Computed values

## α-cristobalite SiO2(101) with a single-silanol surface concentration of 4.9 × 10¹⁴ cm⁻², reaction O-H* + ZrBr4 → O-ZrBr3* + HBr (first ligand exchange), 1.63 nm² surface cell
HSE06-D3(BJ)//r2SCAN+rVV10 with a ωB97M-V cluster correction results
remark: not checked against measurements
energy change on reactant adsorption (adsorbed minus separated): -1.34 eV
net energy change from isolated reactants to isolated products: -0.73 eV
reaction energy ΔE from non-interacting reactants to adsorbed products, desorption not included: -0.90 eV
gaseous product desorption energy: 0.17 eV